Relaxed structures from a DFT study of an O vacancy near the interface of HfO2/SiO2 on Si(001) (model 2)

They can include metastable forms and reference structures, such as a clean host or a free molecule. Learned potentials proposed many of the starting structures, and made any amorphous part.

A periodic cell (H4Hf33O129Si122), relaxed in HSE06:
288
Lattice="10.8885 0 0 0 10.8885 0 -0.2638 -0.329 39.0348" pbc="T T T"
O 7.954 7.971 0.211
O 2.732 8.071 0.278
O 2.67 2.57 0.368
Si 7.356 1.617 0.649
Si 1.647 6.894 0.607
Si 9.019 9.164 0.566
Si 1.577 1.422 0.744
Si 8.969 3.428 0.739
Si 6.836 6.871 0.682
Si 3.841 9.186 0.749
Si 3.752 3.705 0.804
Si 10.773 8.017 1.746
Si 5.466 2.515 1.862
Si 8.023 5.231 1.917
Si 10.772 2.526 1.968
Si 2.67 10.724 2.047
Si 8.094 10.749 2.048
Si 2.62 5.307 2.07
Si 5.366 8.027 2.084
Si 9.46 6.63 3.204
Si 4.093 1.199 3.316
Si 1.208 3.938 3.345
Si 6.693 3.91 3.328
Si 1.216 9.333 3.266
Si 9.52 1.14 3.393
Si 4.022 6.623 3.406
Si 6.697 9.427 3.402
Si 2.664 2.57 4.633
Si 8.112 7.996 4.628
Si 8.098 2.546 4.66
Si 5.363 5.245 4.729
Si 10.761 5.307 4.679
Si 2.603 8.003 4.66
Si 10.841 10.67 4.73
Si 5.348 10.748 4.764
Si 1.328 1.187 6.016
Si 9.428 3.92 6.036
Si 1.264 6.643 6.033
Si 6.748 6.638 6.016
Si 3.96 9.355 6.049
Si 6.743 1.217 6.062
Si 3.987 3.905 6.068
Si 9.446 9.331 6.056
Si 10.829 2.549 7.356
Si 5.381 2.566 7.417
Si 2.625 5.288 7.397
Si 8.079 5.282 7.397
Si 5.354 7.984 7.369
Si 10.81 7.983 7.413
Si 2.636 10.723 7.418
Si 8.084 10.717 7.398
Si 4.021 1.187 8.746
Si 9.461 1.202 8.732
Si 1.275 3.913 8.742
Si 6.716 9.337 8.735
Si 6.733 3.94 8.783
Si 3.995 6.643 8.764
Si 9.442 6.626 8.758
Si 1.27 9.355 8.772
Si 2.667 2.564 10.075
Si 8.144 2.59 10.114
Si 5.356 5.291 10.132
Si 10.787 5.256 10.103
Si 2.643 8.011 10.141
Si 8.079 7.986 10.107
Si 5.367 10.699 10.086
Si 10.761 10.694 10.102
Si 1.27 1.19 11.358
Si 6.768 1.175 11.377
Si 1.233 6.624 11.449
Si 4.018 3.901 11.478
Si 6.734 6.642 11.492
Si 9.401 9.341 11.503
Si 4.025 9.377 11.499
Si 9.479 3.945 11.555
Si 0.027 2.524 12.803
Si 5.451 2.499 12.75
Si 2.606 5.274 12.78
Si 10.745 7.946 12.849
Si 8.039 10.747 12.831
Si 2.592 10.776 12.751
Si 8.054 5.298 12.917
Si 5.425 8.038 12.862
Si 9.496 1.189 14.108
Si 3.976 1.254 14.077
Si 4.007 6.627 14.084
Si 1.266 9.363 14.081
Si 6.734 3.814 14.228
Si 1.377 3.856 14.225
Si 9.349 6.695 14.349
Si 6.669 9.485 14.31
Si 4.962 4.893 15.299
Si 3.394 3.116 15.411
Si 10.546 4.939 15.376
Si 2.81 8.172 15.357
Si 10.657 10.541 15.423
Si 8.386 2.668 15.535
Si 4.879 10.544 15.528
Si 8.285 8.469 15.684
O 9.428 3.87 15.893
O 3.876 9.298 15.883
O 9.538 9.471 15.991
H 0.417 0.284 16.604
O 2.088 7.475 16.637
H 5.265 5.244 16.716
O 0.446 5.355 16.718
O 8.064 1.903 16.938
O 5.056 0.4 16.978
O 3.796 2.706 16.98
O 7.571 8.335 17.172
Si 1.192 6.49 17.527
Si 4.652 1.684 17.895
O 0.029 7.367 18.216
Si 7.616 1.467 18.434
O 2.137 5.65 18.547
O 7.582 10.719 18.502
O 6.09 2.068 18.582
Si 7.583 9.108 18.604
O 3.601 1.494 19.144
O 3.901 7.441 19.092
O 8.893 8.608 19.424
O 4.157 9.968 19.413
O 8.648 2.041 19.549
O 6.327 8.548 19.497
Si 10.347 7.91 19.611
Si 3.072 6.201 19.726
Si 4.757 8.555 19.887
Si 3.633 0.34 20.244
O 4.171 5.179 20.278
O 0.571 8.789 20.313
O 10.47 3.813 20.583
O 9.963 6.607 20.566
Si 9.648 2.409 20.81
O 6.775 5.811 20.787
O 2.02 6.588 20.926
O 2.222 -0.099 20.957
O 10.731 1.164 20.999
Si 5.414 5.125 21.308
O 4.258 8.384 21.438
O 4.578 0.688 21.492
O 5.568 3.579 21.698
Hf 8.26 6.724 21.7
Hf 1.951 8.528 21.743
O 6.985 10.484 21.734
Hf 0.244 5.256 21.834
Si 1.012 0.565 21.928
O 8.782 2.46 22.188
O 9.105 8.659 22.249
Si 5.691 0.231 22.525
O 6.83 7.972 22.656
Si 7.703 9.374 22.685
O 0.677 10.041 22.707
O 9.2 5.464 22.808
O 5.082 5.77 22.818
O 1.654 1.608 22.932
O 0.574 7.39 22.999
O -0.002 3.74 23.087
O 2.03 5.047 23.149
O 6.077 1.501 23.467
O 2.929 8.205 23.54
Hf 5.409 3.537 23.636
Hf 4.93 7.73 23.642
O 5.403 9.995 23.689
Hf 9.119 3.342 23.93
Hf 1.623 3.211 24.139
Hf 10.367 8.891 24.054
O 8.142 10.078 24.072
O 3.682 2.817 24.328
O 7.204 3.997 24.288
Hf 1.96 6.587 24.488
O 8.957 7.752 25.006
Hf 6.696 0.393 25.23
O -0.125 2.433 25.225
O 3.823 6.563 25.191
O 8.273 1.872 25.275
O 6.154 7.509 25.303
O 0.655 5.252 25.381
O 0.076 10.277 25.442
O 0.659 7.856 25.637
O 5.223 4.357 25.875
O 9.105 4.498 25.925
O 5.841 1.953 26.146
Hf 9.973 6.359 26.141
O 2.05 3.35 26.157
Hf 9.807 0.851 26.305
Hf 3.919 2.708 26.436
Hf 7.181 3.6 26.408
O 5.731 10.021 26.447
Hf 7.489 8.56 26.476
O 8.218 10.488 26.543
Hf 5.173 6.271 26.767
Hf 0.229 3.722 27.036
O 3.333 0.904 27.175
Hf 1.202 9.462 27.172
O 3.078 8.753 27.305
O 6.851 5.233 27.537
O 8.959 7.558 27.503
O 9.733 2.342 27.696
O 0.045 0.065 27.901
O -0.172 5.567 27.882
O 6.244 7.765 27.863
Hf 4.516 10.091 28.134
O 3.811 6.122 28.239
O 7.236 2.805 28.317
O 3.827 3.41 28.352
O 1.111 2.689 28.53
O 0.752 8.066 28.514
Hf 2.827 1.725 29.129
O 6.46 10.082 29.103
Hf 2.728 7.623 29.243
O 2.356 10.278 29.2
O 4.652 0.85 29.345
Hf 9.916 7.129 29.312
Hf 10.497 1.392 29.474
Hf 7.149 4.503 29.54
O 8.615 0.738 29.633
Hf 6.616 1.268 29.564
O 4.417 8.584 29.653
O 8.861 5.451 29.765
Hf 6.372 8.102 29.917
Hf 4.07 4.66 30.005
O 5.899 6.006 29.998
O 8.525 8.409 30.106
O 5.645 3.174 30.272
O 2.668 5.956 30.496
O 1.496 1.319 30.569
O 10.51 10.491 30.809
O 10.464 2.859 31.047
O -0.178 6.451 31.018
O 1.854 8.23 31.049
Hf 1.647 10.211 31.186
Hf 8.518 10.3 31.25
O 7.829 3.815 31.381
O 7.024 1.103 31.502
Hf 9.683 4.724 31.583
O 6.759 9.2 31.689
Hf 1.335 2.729 32.066
O 4.877 4.693 32.132
O 3.38 10.388 32.079
Hf 1.547 6.538 32.239
Hf 6.136 2.847 32.323
O 0.794 4.597 32.489
O 5.419 7.382 32.565
O 1.136 0.727 32.937
O 4.73 1.571 32.928
Si 4.735 5.989 33.134
Si 6.182 8.709 33.133
O 8.85 10.327 33.224
Si 4.193 0.114 33.316
O 9.006 5.377 33.298
O 3.184 6.282 33.34
O 0.583 7.596 33.598
O 5.275 9.876 33.779
O 6.575 3.326 34.177
O 7.405 8.415 34.16
Si 1.673 0.917 34.45
O 1.587 2.613 34.41
O 5.6 5.746 34.464
O 3.157 0.339 34.584
Si 8.548 9.522 34.595
Si 9.242 5.147 34.864
O 10.189 3.818 35.026
Si 0.04 7.64 35.099
Si 6.397 4.544 35.194
O 9.915 8.899 35.22
O 10.037 6.364 35.533
Si 0.796 3.563 35.552
O 0.761 0.395 35.661
O 7.87 4.989 35.689
O 1.631 4.896 35.785
O 7.902 10.378 35.829
O 1.333 7.539 36.111
O 5.487 4.265 36.498
Si 1.929 6.169 36.76
O 0.721 2.659 36.886
Si 0.229 1.118 37.019
O 3.545 6.175 36.951
O 9.521 1.06 37.11
Si 8.345 -0.04 37.306
Si 4.688 5.18 37.554
O 7.122 0.663 38.131
O 1.147 5.892 38.167
O 8.981 9.628 38.186
O 0.855 0.452 38.342
H 9.079 3.487 38.39
O 5.759 6.051 38.396
O 3.953 4.101 38.48
H 4.203 9.449 38.573

A periodic cell (H4Hf33O129Si122, charge +1, net moment 1 μB), relaxed in HSE06:
288
Lattice="10.8885 0 0 0 10.8885 0 -0.2638 -0.329 39.0348" pbc="T T T"
O 7.966 8.052 0.231
O 2.781 8.196 0.269
O 2.671 2.657 0.353
Si 1.668 7.042 0.579
Si 9.03 9.243 0.604
Si 7.353 1.69 0.677
Si 6.837 6.977 0.737
Si 1.576 1.536 0.817
Si 8.969 3.5 0.763
Si 3.768 3.793 0.758
Si 3.88 9.305 0.784
Si 10.791 8.107 1.764
Si 5.463 2.603 1.862
Si 8.027 5.31 1.933
Si 10.772 2.629 2.02
Si 2.632 5.405 2.015
Si 5.378 8.129 2.134
Si 2.68 10.817 2.079
Si 8.101 10.829 2.075
Si 9.476 6.703 3.213
Si 4.108 1.287 3.335
Si 1.236 4.046 3.346
Si 6.697 3.981 3.337
Si 1.229 9.413 3.288
Si 9.527 1.213 3.42
Si 4.021 6.693 3.402
Si 6.716 9.513 3.442
Si 2.67 2.651 4.64
Si 8.125 8.06 4.644
Si 8.095 2.61 4.674
Si 5.358 5.309 4.732
Si 10.774 5.382 4.691
Si 2.606 8.064 4.67
Si 10.845 10.734 4.75
Si 5.352 10.826 4.786
Si 1.337 1.252 6.021
Si 9.439 3.978 6.037
Si 1.272 6.705 6.048
Si 6.752 6.693 6.018
Si 6.75 1.279 6.083
Si 3.994 3.966 6.081
Si 3.968 9.412 6.054
Si 9.456 9.386 6.074
Si 5.38 2.616 7.431
Si 10.829 2.597 7.361
Si 2.624 5.337 7.407
Si 8.08 5.327 7.398
Si 5.356 8.031 7.372
Si 10.813 8.03 7.427
Si 2.637 10.772 7.42
Si 8.084 10.763 7.41
Si 9.466 1.24 8.736
Si 1.277 3.951 8.748
Si 6.718 9.374 8.743
Si 4.024 1.224 8.752
Si 6.74 3.98 8.788
Si 3.999 6.684 8.766
Si 9.444 6.662 8.762
Si 1.277 9.395 8.776
Si 2.661 2.589 10.078
Si 8.141 2.617 10.116
Si 5.35 5.318 10.13
Si 10.782 5.283 10.108
Si 2.643 8.041 10.144
Si 8.075 8.01 10.108
Si 5.362 10.726 10.092
Si 10.759 10.719 10.101
Si 1.271 1.202 11.357
Si 6.768 1.196 11.379
Si 1.236 6.644 11.448
Si 4.016 3.92 11.474
Si 6.73 6.657 11.487
Si 4.024 9.397 11.506
Si 9.403 9.358 11.499
Si 9.478 3.959 11.557
Si 5.442 2.511 12.748
Si 2.582 -0.105 12.758
Si 0.02 2.521 12.797
Si 2.598 5.278 12.778
Si 10.742 7.956 12.844
Si 8.035 10.753 12.825
Si 8.038 5.299 12.909
Si 5.419 8.04 12.858
Si 9.495 1.181 14.105
Si 3.976 1.254 14.076
Si 4.005 6.621 14.08
Si 1.259 9.362 14.091
Si 1.374 3.841 14.214
Si 6.724 3.814 14.232
Si 9.343 6.686 14.326
Si 6.675 9.475 14.298
Si 4.954 4.891 15.309
Si 10.52 4.91 15.336
Si 2.811 8.162 15.35
Si 3.395 3.106 15.423
Si 10.643 10.532 15.432
Si 8.371 2.646 15.528
Si 4.886 10.524 15.502
Si 8.289 8.443 15.666
O 9.408 3.851 15.897
O 3.877 9.288 15.875
O 9.524 9.459 16.003
H 0.393 0.277 16.619
O 2.111 7.457 16.646
H 5.256 5.249 16.724
O 0.438 5.334 16.663
O 8.043 1.857 16.927
O 5.083 0.365 16.959
O 3.812 2.683 16.994
O 7.581 8.259 17.159
Si 1.194 6.447 17.479
Si 4.656 1.631 17.881
O 0.022 7.317 18.174
Si 7.605 1.383 18.41
O 2.107 5.554 18.488
O 7.588 10.631 18.494
O 6.086 1.988 18.605
Si 7.577 9.021 18.588
O 3.961 7.239 19.047
O 3.585 1.369 19.104
O 4.065 9.794 19.326
O 8.659 1.921 19.528
O 6.312 8.476 19.485
O 8.854 8.468 19.451
Si 10.334 7.797 19.579
Si 3.072 6.034 19.665
Si 4.734 8.417 19.821
Si 3.617 0.189 20.168
O 4.124 4.967 20.233
O 0.548 8.658 20.319
O 9.969 6.464 20.506
O 10.505 3.626 20.584
O 6.724 5.632 20.717
Si 9.661 2.232 20.783
O 2.034 6.438 20.877
O 2.231 10.647 20.945
O 10.73 0.979 20.986
Si 5.372 4.94 21.254
O 4.616 0.517 21.382
O 4.214 8.253 21.373
Hf 8.222 6.567 21.57
O 5.545 3.399 21.672
Hf 1.987 8.367 21.672
Hf 0.232 5.105 21.785
O 7.013 10.357 21.812
Si 1.015 0.39 21.915
O 8.798 2.272 22.167
O 9.055 8.528 22.279
Si 5.639 0.061 22.498
O 6.772 7.771 22.562
O 9.13 5.296 22.681
Si 7.617 9.165 22.724
O 0.702 9.857 22.696
O 5.04 5.588 22.775
O 1.626 1.445 22.935
O 0.573 7.159 22.934
O -0.031 3.658 23.13
O 2.052 4.843 23.108
O 5.971 1.332 23.471
O 2.9 8.004 23.49
Hf 5.366 3.425 23.6
Hf 4.907 7.589 23.602
O 5.271 9.792 23.595
Hf 9.083 3.186 23.885
Hf 10.379 8.625 23.93
Hf 1.586 3.031 24.148
O 7.893 9.716 24.226
O 7.165 3.846 24.261
O 3.663 2.756 24.38
Hf 1.999 6.362 24.423
O 8.984 7.465 24.902
Hf 6.624 0.306 25.228
O 8.235 1.722 25.246
O -0.156 2.234 25.208
O 3.826 6.464 25.221
O 6.16 7.386 25.24
O 0.706 5.066 25.4
O -0.124 10.043 25.371
O 0.678 7.636 25.549
O 5.241 4.28 25.943
O 9.133 4.292 25.866
Hf 9.997 6.133 26.121
O 5.793 1.851 26.177
O 1.995 3.105 26.187
Hf 9.754 0.708 26.288
Hf 7.611 8.459 26.282
Hf 7.186 3.501 26.382
O 5.629 9.915 26.358
Hf 3.911 2.695 26.502
O 8.137 10.414 26.575
Hf 5.276 6.201 26.764
Hf 0.925 9.14 27.014
Hf 0.217 3.516 27.077
O 3.388 0.949 27.41
O 7.059 5.233 27.417
O 9.197 7.643 27.371
O 2.821 9.113 27.537
O 9.752 2.126 27.718
O 6.416 7.741 27.78
O 0.054 -0.185 27.891
O 10.652 5.359 27.879
Hf 4.593 10.206 28.055
O 3.862 6.245 28.201
O 7.178 2.759 28.291
O 3.76 3.493 28.369
O 0.777 7.858 28.526
O 1.102 2.522 28.631
O 6.487 10.191 29.025
Hf 2.76 7.637 29.214
Hf 9.845 7.121 29.296
Hf 2.93 1.884 29.352
Hf 7.053 4.496 29.445
O 4.61 0.779 29.535
Hf 10.595 1.14 29.509
O 4.418 8.715 29.527
Hf 6.619 1.288 29.643
O 8.638 0.742 29.738
O 8.796 5.486 29.732
Hf 6.405 8.159 29.805
Hf 4.218 4.763 30.02
O 8.502 8.434 30.039
O 5.963 6.173 30.072
O 5.6 3.15 30.331
O 1.612 0.816 30.536
O 2.678 6.039 30.509
O 2.847 3.225 30.906
O 10.451 10.362 30.947
O 10.57 2.701 31.042
O -0.204 6.468 31.018
O 1.898 8.351 30.952
O 7.864 3.656 31.189
Hf 8.439 10.318 31.326
Hf 9.689 4.607 31.4
O 7 1.076 31.588
O 6.732 9.15 31.677
Hf 1.355 10.014 31.902
Hf 1.365 2.731 32.111
Hf 1.549 6.583 32.123
O 4.967 4.792 32.157
O 3.249 10.373 32.307
Hf 6.184 2.906 32.366
O 0.786 4.596 32.414
O 5.214 7.518 32.704
O 4.699 1.668 32.894
O 8.891 5.164 33.059
O 1.063 0.824 33.166
Si 4.673 6.047 33.182
Si 6.13 8.77 33.156
O 3.079 6.2 33.326
O 0.864 8.305 33.344
O 8.807 10.391 33.279
Si 4.194 0.22 33.377
O 5.348 10.04 33.781
O 6.654 3.481 34.198
O 7.374 8.448 34.161
O 1.61 2.742 34.505
O 5.529 5.834 34.515
Si 1.731 1.073 34.634
Si 9.309 5.256 34.595
Si 8.501 9.558 34.633
O 3.229 0.528 34.691
O 10.334 6.494 34.679
Si 0.206 7.904 34.816
O 10.187 3.949 35.018
Si 6.495 4.734 35.197
O 9.927 8.958 35.175
O 7.981 5.346 35.508
Si 0.767 3.686 35.614
O 0.843 0.489 35.818
O 1.614 5.003 35.815
O 1.403 7.636 35.895
O 7.871 10.37 35.885
O 5.7 4.448 36.571
Si 1.968 6.315 36.701
O 0.632 2.787 36.941
O 3.582 6.258 36.897
O 9.478 1.125 37.072
Si 0.183 1.232 37.111
Si 8.327 0.012 37.346
Si 4.731 5.289 37.562
O 1.135 6.152 38.088
O 7.109 0.721 38.158
O 9.004 9.705 38.217
O 0.764 0.571 38.443
H 9.091 3.546 38.411
O 3.969 4.152 38.399
O 5.698 6.195 38.474
H 4.265 9.581 38.626
